crystal	symmetry	system	theory	remark	result
Pt2 S1 Se3	Pm, no. 6	-	GFN1-xTB (tight binding)	doubtful: it relaxed to a cell whose proportions differ from the given one's by over 8%	mean density of states in a window of roughly ±0.4 eV centred on E_F 0.143 states/eV per atom; energy per atom referenced to the P21/m atomic arrangement 3.232 meV atom⁻¹
Se8 Ta1 Ti1 Zr2	C2/m, no. 12	under biaxial strain of +1.5% in the (100) plane	GFN1-xTB (tight binding)	doubtful: it relaxed to a cell whose proportions differ from the given one's by over 8%	mean density of states in a window of roughly ±0.4 eV centred on E_F 0.766 states/eV per atom; strain-induced change in total energy 3.165 meV atom⁻¹; average in-plane stress (tensile positive) 1.438 GPa
Co7 Ge6 V4	Im-3m, no. 229	keeping the Ti4Co7Ge6 lattice	DFT (LDA)	-	mean density of states in a window of roughly ±0.4 eV centred on E_F 1.108 states/eV per atom; spin polarization around the Fermi energy 34.34 %; maximum local spin moment 0.765 μ_B
S8 Ta1 W2 Zr1	Pmm2, no. 25	-	r²SCAN+rVV10	-	mean density of states in a window of roughly ±0.4 eV centred on E_F 0.407 states/eV per atom